Simulation summary

With r2SCAN+D3(BJ)-ATM, we obtain for TiPtS4 in P-3m1, no. 164 a formation energy of -1.05 eV atom⁻¹.

Calculations on HfMo2SiC4 in P3m1 with SevenNet-l3i5 (machine-learned potential) (remark: doubtful: it relaxed to a cell whose proportions differ from the given one's by over 8%) yield a formation energy of 0.15 eV atom⁻¹.

Calculations on LuZnGa2 in P4/mmm with SevenNet-0 (machine-learned potential) yield a formation energy of -0.45 eV atom⁻¹.

Calculations on MgIn2O4 in Cmcm, no. 63 with MACE-MPA-0 (machine-learned potential) yield a formation energy of -1.93 eV atom⁻¹.

Calculations on InSc3SeTe5 in R3m, no. 160 with vdW-DF2 yield a formation energy of -1.00 eV atom⁻¹.

Calculations on ZnInAlSe3S in P1 with DFT-HSE06 yield a formation energy of -0.89 eV atom⁻¹.

Calculations on BaY2S2Se2 in Cccm, no. 66 with AM05 (remark: doubtful: it includes the strain energy of another functional's geometry) yield a formation energy of -1.80 eV atom⁻¹.

Calculations on fluorite-type SnO2 with RPA@r2SCAN yield a formation energy of -1.66 eV atom⁻¹. Measurements on SnO2 (rutile, P42/mnm) find a formation enthalpy of -138.8 kcal/mol.